Simulation summary

Compound  Symmetry  Functional  Result
CdInVCl$_{6}$  C2, #5  r2SCAN+U+rVV10  site moments (V) 1.78 μB
Ba$_{2}$SrBiO$_{6}$  P-31c, #163  r²SCAN  site moments (O) 0.16 μB
Ba$_{3}$EuPa$_{2}$O$_{9}$  C2, #5  r²SCAN  site moments (Eu) 6.55 μB; site moments (Pa) 0.07 μB
Ti2CrIr2AgAl2  P-4m2  r²SCAN  site moments (Ti) -0.27 μB; site moments (Cr) 1.97 μB
EuZrF$_{7}$  P2$_{1}$, #4  r²SCAN  site moments (Eu) 5.86 μB
VCr$_{2}$Ru  F-43m, #216  r²SCAN  site moments (V) 1.21 μB; site moments (Ru) -0.36 μB
Li$_{2}$BiMnS$_{4}$  P2/m, #10  r²SCAN  site moments (Mn) 3.93 μB
Ti2Co2RhIrSi2  P-4m2  r²SCAN  site moments (Ti) 0.11 μB; site moments (Rh) 0.30 μB; site moments (Ir) 0.23 μB; site moments (Si) 0.04 μB
Bi$_{6}$MnTe$_{10}$  R-3m, #166  r2SCAN+rVV10  site moments (Mn) 4.49 μB
LiMnTeO$_{6}$  P312, #149  r²SCAN  site moments (Mn) 2.25 μB; site moments (O) -0.10 μB
WFeRh$_{2}$  I4/mmm, #139  r²SCAN  site moments (W) -0.25 μB; site moments (Fe) 2.95 μB; site moments (Rh) 0.15 μB
Fe$_{6}$Co  C2/m, #12  r²SCAN  site moments (Co) 1.90 μB